formula, symmetry, system, theory, remark, formation enthalpy [eV]
lead iron tantalate (Pb2FeTaO6), "Amm2, #38", "neutral O monovacancy (next to 1 Fe and 1 Ta), 30-atom cell, chemical potentials of the pure elements", r2SCAN+rVV10, not the ground state; doubtful: it includes the strain energy of another functional's geometry, 4.60
Ag2CuSnSe4, "I-4, #82", "neutral Ag interstitial, 32-atom cell, chemical potentials of the pure elements", LDA, doubtful: it includes the strain energy of another functional's geometry, 0.13
MgRu2Ge2, "P4/mbm, #127", "neutral Ru-on-Mg antisite, 30-atom cell, chemical potentials of the pure elements", optB88-vdW, doubtful: it includes the strain energy of another functional's geometry, 0.17
TiWSi, "Pnma, #62", "neutral Si monovacancy, 24-atom cell, chemical potentials of the pure elements", r2SCAN-L, doubtful: it includes the strain energy of another functional's geometry, 3.37
InGaAl4Sb6, "Pm, #6", "neutral In monovacancy, 48-atom cell, chemical potentials of the pure elements", PET-OMat-S+D3(BJ) (machine-learned potential), -, 1.75
In2Ga2PAs3, "Pm, #6", "neutral In monovacancy (site 3 of 4), 32-atom cell, chemical potentials of the pure elements", r2SCAN+rVV10, doubtful, 3.63
TiAlN2, I-42d, "neutral Ti-on-Al antisite, 32-atom cell, from the pure elements", PBEsol, -, -0.90
CdHgSTe, "R3m, #160", "neutral Cd-on-Hg antisite (next to 3 S and 1 Te), 32-atom cell, chemical potentials of the pure elements", PBEsol, -, -0.73
K2AuAsS4, P21/m, "neutral K vacancy (11-fold site), 32-atom cell, from the pure elements", r2SCAN+D4, -, 4.15
Sn3Ge4, Cm, "neutral Ge vacancy (site 2 of 8), 42-atom cell, Sn-rich", r2SCAN, -, 1.71
CuGa2Te4, "I-42m, #121", "neutral interstitial H, 35-atom cell, chemical potentials of the pure elements", N12, doubtful: it includes the strain energy of another functional's geometry, 0.41
Ba3ZrCr2O9, P-3m1, "neutral Cr vacancy, 30-atom cell, from the pure elements", PBEsol, -, 6.33
W2TiMoS8, "P3m1, #156", "neutral W-on-Ti antisite, 48-atom cell, chemical potentials of the pure elements", rVV10, -, 1.65
ordered Sn0.5Ge0.25Si0.25, "P63mc, #186", "neutral Ge monovacancy, 32-atom cell, chemical potentials of the pure elements", mBEEF, doubtful: it includes the strain energy of another functional's geometry, 0.40
In3Ga3As4Sb2, Pm, "neutral In-on-Ga antisite (site 2 of 3), 24-atom cell, from the pure elements", PET-OMAD-S (machine-learned potential), -, 0.16
Ca2LaFeO6, "R-3, #148", "neutral interstitial H, 40-atom cell, chemical potentials of the pure elements", optPBE-vdW, not the ground state; doubtful: it includes the strain energy of another functional's geometry, -0.40
Sc4InGeC2, "P-6m2, #187", "neutral In-on-Sc antisite (site 1 of 2), 32-atom cell, chemical potentials of the pure elements", PBEsol, -, 2.41
SnHfNb2S8, P2/m, "neutral Sn-on-S antisite (next to 1 Nb and 2 Sn), 24-atom cell, from the pure elements", PET-OMat-S (machine-learned potential), doubtful: it includes the strain energy of another functional's geometry, 1.20
MgY2AlN, P4/mmm, "neutral Mg-on-Al antisite, 40-atom cell, from the pure elements", r2SCAN, -, 1.27
Zr6PtGe2, P31m, "neutral Zr vacancy (4-fold site), 27-atom cell, from the pure elements", TM, doubtful: it includes the strain energy of another functional's geometry, 2.93
ZrIrIn5, P4/mmm, "neutral Zr-on-In antisite (12-fold site), 28-atom cell, from the pure elements", vdW-DF2, doubtful: it includes the strain energy of another functional's geometry, -0.78
Pd6CuGa, P4/mmm, "neutral Cu-on-Pd antisite (site 1 of 2), 32-atom cell, from the pure elements", r2SCAN+SOC, -, 0.02
TaMnB4, "P6/mmm, #191", "neutral B-on-Mn antisite, 48-atom cell, chemical potentials of the pure elements", r2SCAN, -, 4.14
Ga6AlAs4Sb3, "Cm, #8", "neutral Ga-on-As antisite (site 1 of 4), 42-atom cell, chemical potentials of the pure elements", r2SCAN, -, 1.96